First-principles data

With G0W0@ωB97X-D3(BJ)//ωB97X-D3(BJ), we obtain for gaseous C2F5Cl (name: chloropentafluoroethane) a binding energy of occupied level 7 (counted from the highest, with levels of like energy grouped) of 17.8 eV and a binding energy of occupied level 8 (counted from the highest, with levels of like energy grouped) of 19.4 eV.